compound  symmetry  functional  remark  result  lab value
rhombohedral CdGa4Sb4Se  #160  r2SCAN+rVV10  -  κ_L along a at 300 K (BTE, r2SCAN) 12.83 W/m·K; r2SCAN lattice thermal conductivity κ_L in the b direction at 300 K from the phonon Boltzmann equation 12.83 W/m·K; κ_L,c(300 K) from DFT (r2SCAN) + phonon BTE 7.74 W/m·K; thermal-conductivity-weighted median phonon mean free path at 300 K from r2SCAN BTE calculations 125.1 nm; κ_L (avg., isotopically pure, 300 K, r2SCAN-BTE) 11.35 W/m·K; fractional four-phonon contribution to the inverse lifetime of heat-carrying phonons at 300 K from Boltzmann transport theory at the r2SCAN level 17.6 %  -
orthorhombic ordered In0.5Al0.5N  #33  r2SCAN  -  κ_L along a at 300 K (BTE, r2SCAN) 49.74 W/m·K; r2SCAN lattice thermal conductivity κ_L in the b direction at 300 K from the phonon Boltzmann equation 53.87 W/m·K; κ_L,c(300 K) from DFT (r2SCAN) + phonon BTE 52.56 W/m·K; thermal-conductivity-weighted median phonon mean free path at 300 K from r2SCAN BTE calculations 596.6 nm; κ_L (avg., isotopically pure, 300 K, r2SCAN-BTE) 52.31 W/m·K; fractional four-phonon contribution to the inverse lifetime of heat-carrying phonons at 300 K from Boltzmann transport theory at the r2SCAN level 3.0 %  -
monoclinic BeP2 (beryllium diphosphide)  #15  r2SCAN+rVV10  -  κ_L along a at 300 K (BTE, r2SCAN) 94.03 W/m·K; r2SCAN lattice thermal conductivity κ_L in the b direction at 300 K from the phonon Boltzmann equation 92.05 W/m·K; κ_L,c(300 K) from DFT (r2SCAN) + phonon BTE 80.43 W/m·K; thermal-conductivity-weighted median phonon mean free path at 300 K from r2SCAN BTE calculations 388.2 nm; κ_L (avg., isotopically pure, 300 K, r2SCAN-BTE) 88.14 W/m·K; fractional four-phonon contribution to the inverse lifetime of heat-carrying phonons at 300 K from Boltzmann transport theory at the r2SCAN level 5.0 %  -
orthorhombic SrLaCuS3  #62  r2SCAN  -  κ_L along a at 300 K (BTE, r2SCAN) 2.15 W/m·K; r2SCAN lattice thermal conductivity κ_L in the b direction at 300 K from the phonon Boltzmann equation 2.78 W/m·K; κ_L,c(300 K) from DFT (r2SCAN) + phonon BTE 2.01 W/m·K; thermal-conductivity-weighted median phonon mean free path at 300 K from r2SCAN BTE calculations 25.8 nm; κ_L (avg., isotopically pure, 300 K, r2SCAN-BTE) 2.32 W/m·K; fractional four-phonon contribution to the inverse lifetime of heat-carrying phonons at 300 K from Boltzmann transport theory at the r2SCAN level 6.4 %  -
LuPaO4  P4/mmm  r2SCAN  -  κ_L along a at 300 K (BTE, r2SCAN) 10.91 W/m·K; r2SCAN lattice thermal conductivity κ_L in the b direction at 300 K from the phonon Boltzmann equation 10.91 W/m·K; κ_L,c(300 K) from DFT (r2SCAN) + phonon BTE 9.29 W/m·K; thermal-conductivity-weighted median phonon mean free path at 300 K from r2SCAN BTE calculations 8.6 nm; κ_L (avg., isotopically pure, 300 K, r2SCAN-BTE) 10.38 W/m·K; fractional four-phonon contribution to the inverse lifetime of heat-carrying phonons at 300 K from Boltzmann transport theory at the r2SCAN level 4.1 %  -
MgBeTe2  I-42d  r2SCAN+rVV10  -  κ_L along a at 300 K (BTE, r2SCAN) 15.97 W/m·K; r2SCAN lattice thermal conductivity κ_L in the b direction at 300 K from the phonon Boltzmann equation 15.97 W/m·K; κ_L,c(300 K) from DFT (r2SCAN) + phonon BTE 14.19 W/m·K; thermal-conductivity-weighted median phonon mean free path at 300 K from r2SCAN BTE calculations 91.6 nm; κ_L (avg., isotopically pure, 300 K, r2SCAN-BTE) 17.45 W/m·K; fractional four-phonon contribution to the inverse lifetime of heat-carrying phonons at 300 K from Boltzmann transport theory at the r2SCAN level 13.7 %  -
chalcopyrite BeSnP2  -  r2SCAN  -  κ_L along a at 300 K (BTE, r2SCAN) 36.96 W/m·K; r2SCAN lattice thermal conductivity κ_L in the b direction at 300 K from the phonon Boltzmann equation 36.96 W/m·K; κ_L,c(300 K) from DFT (r2SCAN) + phonon BTE 33.02 W/m·K; thermal-conductivity-weighted median phonon mean free path at 300 K from r2SCAN BTE calculations 431.6 nm; κ_L (avg., isotopically pure, 300 K, r2SCAN-BTE) 42.16 W/m·K; fractional four-phonon contribution to the inverse lifetime of heat-carrying phonons at 300 K from Boltzmann transport theory at the r2SCAN level 6.7 %  -
monoclinic ThTi2O6 (thorium titanate)  #15  r2SCAN  -  κ_L along a at 300 K (BTE, r2SCAN) 3.75 W/m·K; r2SCAN lattice thermal conductivity κ_L in the b direction at 300 K from the phonon Boltzmann equation 3.95 W/m·K; κ_L,c(300 K) from DFT (r2SCAN) + phonon BTE 5.57 W/m·K; thermal-conductivity-weighted median phonon mean free path at 300 K from r2SCAN BTE calculations 36.6 nm; κ_L (avg., isotopically pure, 300 K, r2SCAN-BTE) 4.24 W/m·K; fractional four-phonon contribution to the inverse lifetime of heat-carrying phonons at 300 K from Boltzmann transport theory at the r2SCAN level 6.3 %  -
monoclinic Zn2Sn2Sb3P  #5  r2SCAN+rVV10  -  κ_L along a at 300 K (BTE, r2SCAN) 10.18 W/m·K; r2SCAN lattice thermal conductivity κ_L in the b direction at 300 K from the phonon Boltzmann equation 10.95 W/m·K; κ_L,c(300 K) from DFT (r2SCAN) + phonon BTE 10.40 W/m·K; thermal-conductivity-weighted median phonon mean free path at 300 K from r2SCAN BTE calculations 183.9 nm; κ_L (avg., isotopically pure, 300 K, r2SCAN-BTE) 10.83 W/m·K; fractional four-phonon contribution to the inverse lifetime of heat-carrying phonons at 300 K from Boltzmann transport theory at the r2SCAN level 13.0 %  -
monoclinic lutetia  -  r2SCAN  -  κ_L along a at 300 K (BTE, r2SCAN) 4.39 W/m·K; r2SCAN lattice thermal conductivity κ_L in the b direction at 300 K from the phonon Boltzmann equation 6.14 W/m·K; κ_L,c(300 K) from DFT (r2SCAN) + phonon BTE 4.41 W/m·K; thermal-conductivity-weighted median phonon mean free path at 300 K from r2SCAN BTE calculations 33.2 nm; κ_L (avg., isotopically pure, 300 K, r2SCAN-BTE) 4.99 W/m·K; fractional four-phonon contribution to the inverse lifetime of heat-carrying phonons at 300 K from Boltzmann transport theory at the r2SCAN level 10.5 %  Lu2O3 (Ia-3): thermal conductivity 12.6 W/(m K) (single crystal, undoped)
rhombohedral CdGa4As4S  #160  r2SCAN  -  κ_L along a at 300 K (BTE, r2SCAN) 19.40 W/m·K; r2SCAN lattice thermal conductivity κ_L in the b direction at 300 K from the phonon Boltzmann equation 19.40 W/m·K; κ_L,c(300 K) from DFT (r2SCAN) + phonon BTE 9.34 W/m·K; thermal-conductivity-weighted median phonon mean free path at 300 K from r2SCAN BTE calculations 92.7 nm; κ_L (avg., isotopically pure, 300 K, r2SCAN-BTE) 16.42 W/m·K; fractional four-phonon contribution to the inverse lifetime of heat-carrying phonons at 300 K from Boltzmann transport theory at the r2SCAN level 12.6 %  -
Ag2InGaTe4  I-4  r2SCAN  -  κ_L along a at 300 K (BTE, r2SCAN) 1.75 W/m·K; r2SCAN lattice thermal conductivity κ_L in the b direction at 300 K from the phonon Boltzmann equation 1.75 W/m·K; κ_L,c(300 K) from DFT (r2SCAN) + phonon BTE 1.68 W/m·K; thermal-conductivity-weighted median phonon mean free path at 300 K from r2SCAN BTE calculations 119.8 nm; κ_L (avg., isotopically pure, 300 K, r2SCAN-BTE) 1.73 W/m·K; fractional four-phonon contribution to the inverse lifetime of heat-carrying phonons at 300 K from Boltzmann transport theory at the r2SCAN level 23.3 %  -
orthorhombic ErSeI  #59  r2SCAN+rVV10  -  κ_L along a at 300 K (BTE, r2SCAN) 4.20 W/m·K; r2SCAN lattice thermal conductivity κ_L in the b direction at 300 K from the phonon Boltzmann equation 3.33 W/m·K; κ_L,c(300 K) from DFT (r2SCAN) + phonon BTE 0.57 W/m·K; thermal-conductivity-weighted median phonon mean free path at 300 K from r2SCAN BTE calculations 16.2 nm; κ_L (avg., isotopically pure, 300 K, r2SCAN-BTE) 2.74 W/m·K; fractional four-phonon contribution to the inverse lifetime of heat-carrying phonons at 300 K from Boltzmann transport theory at the r2SCAN level 17.2 %  -
monoclinic SnTaO3  #5  r2SCAN  without scattering by electrons  κ_L along a at 300 K (BTE, r2SCAN) 3.81 W/m·K; r2SCAN lattice thermal conductivity κ_L in the b direction at 300 K from the phonon Boltzmann equation 3.95 W/m·K; κ_L,c(300 K) from DFT (r2SCAN) + phonon BTE 2.23 W/m·K; κ_L (avg., isotopically pure, 300 K, r2SCAN-BTE) 3.33 W/m·K; LTC in the direction of easiest heat flow at 300 K from the phonon Boltzmann equation at the r2SCAN level 3.95 W/m·K  -
HgCdO2  C2/m  r2SCAN+rVV10  -  κ_L along a at 300 K (BTE, r2SCAN) 7.26 W/m·K; r2SCAN lattice thermal conductivity κ_L in the b direction at 300 K from the phonon Boltzmann equation 8.64 W/m·K; κ_L,c(300 K) from DFT (r2SCAN) + phonon BTE 10.91 W/m·K; thermal-conductivity-weighted median phonon mean free path at 300 K from r2SCAN BTE calculations 29.3 nm; κ_L (avg., isotopically pure, 300 K, r2SCAN-BTE) 9.04 W/m·K; fractional four-phonon contribution to the inverse lifetime of heat-carrying phonons at 300 K from Boltzmann transport theory at the r2SCAN level 8.1 %  -
hexagonal NaSnP  #186  r2SCAN+rVV10  -  κ_L along a at 300 K (BTE, r2SCAN) 5.16 W/m·K; r2SCAN lattice thermal conductivity κ_L in the b direction at 300 K from the phonon Boltzmann equation 5.16 W/m·K; κ_L,c(300 K) from DFT (r2SCAN) + phonon BTE 1.67 W/m·K; thermal-conductivity-weighted median phonon mean free path at 300 K from r2SCAN BTE calculations 24.3 nm; κ_L (avg., isotopically pure, 300 K, r2SCAN-BTE) 4.16 W/m·K; fractional four-phonon contribution to the inverse lifetime of heat-carrying phonons at 300 K from Boltzmann transport theory at the r2SCAN level 14.8 %  -
BeZnSi2P4  I-4  r2SCAN  -  κ_L along a at 300 K (BTE, r2SCAN) 40.59 W/m·K; r2SCAN lattice thermal conductivity κ_L in the b direction at 300 K from the phonon Boltzmann equation 40.59 W/m·K; κ_L,c(300 K) from DFT (r2SCAN) + phonon BTE 37.61 W/m·K; thermal-conductivity-weighted median phonon mean free path at 300 K from r2SCAN BTE calculations 501.9 nm; κ_L (avg., isotopically pure, 300 K, r2SCAN-BTE) 42.39 W/m·K; fractional four-phonon contribution to the inverse lifetime of heat-carrying phonons at 300 K from Boltzmann transport theory at the r2SCAN level 4.7 %  -
zinc rhodium oxide spinel  -  r2SCAN  -  κ_L along a at 300 K (BTE, r2SCAN) 52.39 W/m·K; r2SCAN lattice thermal conductivity κ_L in the b direction at 300 K from the phonon Boltzmann equation 52.39 W/m·K; κ_L,c(300 K) from DFT (r2SCAN) + phonon BTE 52.39 W/m·K; thermal-conductivity-weighted median phonon mean free path at 300 K from r2SCAN BTE calculations 183.6 nm; κ_L (avg., isotopically pure, 300 K, r2SCAN-BTE) 54.57 W/m·K; fractional four-phonon contribution to the inverse lifetime of heat-carrying phonons at 300 K from Boltzmann transport theory at the r2SCAN level 6.6 %  -
tetragonal RbLiZnS2  #119  r2SCAN+rVV10  -  κ_L along a at 300 K (BTE, r2SCAN) 4.11 W/m·K; r2SCAN lattice thermal conductivity κ_L in the b direction at 300 K from the phonon Boltzmann equation 4.11 W/m·K; κ_L,c(300 K) from DFT (r2SCAN) + phonon BTE 2.18 W/m·K; thermal-conductivity-weighted median phonon mean free path at 300 K from r2SCAN BTE calculations 21.2 nm; κ_L (avg., isotopically pure, 300 K, r2SCAN-BTE) 3.54 W/m·K; fractional four-phonon contribution to the inverse lifetime of heat-carrying phonons at 300 K from Boltzmann transport theory at the r2SCAN level 16.3 %  -
rhombohedral MgGa2Se2S2  #166  r2SCAN+rVV10  -  κ_L along a at 300 K (BTE, r2SCAN) 18.73 W/m·K; r2SCAN lattice thermal conductivity κ_L in the b direction at 300 K from the phonon Boltzmann equation 18.73 W/m·K; κ_L,c(300 K) from DFT (r2SCAN) + phonon BTE 2.38 W/m·K; thermal-conductivity-weighted median phonon mean free path at 300 K from r2SCAN BTE calculations 76.9 nm; κ_L (avg., isotopically pure, 300 K, r2SCAN-BTE) 13.85 W/m·K; fractional four-phonon contribution to the inverse lifetime of heat-carrying phonons at 300 K from Boltzmann transport theory at the r2SCAN level 7.8 %  -
dolomite-type SrSn(BO3)2  #148  r2SCAN  -  κ_L along a at 300 K (BTE, r2SCAN) 8.78 W/m·K; r2SCAN lattice thermal conductivity κ_L in the b direction at 300 K from the phonon Boltzmann equation 8.78 W/m·K; κ_L,c(300 K) from DFT (r2SCAN) + phonon BTE 5.23 W/m·K; thermal-conductivity-weighted median phonon mean free path at 300 K from r2SCAN BTE calculations 41.3 nm; κ_L (avg., isotopically pure, 300 K, r2SCAN-BTE) 7.70 W/m·K; fractional four-phonon contribution to the inverse lifetime of heat-carrying phonons at 300 K from Boltzmann transport theory at the r2SCAN level 6.9 %  -
Si (silicon)  -  r2SCAN  -  κ_L along a at 300 K (BTE, r2SCAN) 159.73 W/m·K; r2SCAN lattice thermal conductivity κ_L in the b direction at 300 K from the phonon Boltzmann equation 159.73 W/m·K; κ_L,c(300 K) from DFT (r2SCAN) + phonon BTE 159.73 W/m·K; thermal-conductivity-weighted median phonon mean free path at 300 K from r2SCAN BTE calculations 446.2 nm; κ_L (avg., isotopically pure, 300 K, r2SCAN-BTE) 169.50 W/m·K; fractional four-phonon contribution to the inverse lifetime of heat-carrying phonons at 300 K from Boltzmann transport theory at the r2SCAN level 7.1 %  thermal conductivity 145 W/(m K), thermal conductivity 150 W/(m K) (bulk)
monoclinic LaSe2 (lanthanum diselenide)  #14  r2SCAN  -  κ_L along a at 300 K (BTE, r2SCAN) 2.27 W/m·K; r2SCAN lattice thermal conductivity κ_L in the b direction at 300 K from the phonon Boltzmann equation 2.32 W/m·K; κ_L,c(300 K) from DFT (r2SCAN) + phonon BTE 2.03 W/m·K; thermal-conductivity-weighted median phonon mean free path at 300 K from r2SCAN BTE calculations 14.3 nm; κ_L (avg., isotopically pure, 300 K, r2SCAN-BTE) 2.24 W/m·K; fractional four-phonon contribution to the inverse lifetime of heat-carrying phonons at 300 K from Boltzmann transport theory at the r2SCAN level 7.5 %  -
monoclinic Ba2Ag2Te3  #12  r2SCAN+rVV10  -  κ_L along a at 300 K (BTE, r2SCAN) 0.49 W/m·K; r2SCAN lattice thermal conductivity κ_L in the b direction at 300 K from the phonon Boltzmann equation 0.56 W/m·K; κ_L,c(300 K) from DFT (r2SCAN) + phonon BTE 0.50 W/m·K; thermal-conductivity-weighted median phonon mean free path at 300 K from r2SCAN BTE calculations 20.3 nm; κ_L (avg., isotopically pure, 300 K, r2SCAN-BTE) 0.51 W/m·K; fractional four-phonon contribution to the inverse lifetime of heat-carrying phonons at 300 K from Boltzmann transport theory at the r2SCAN level 23.3 %  -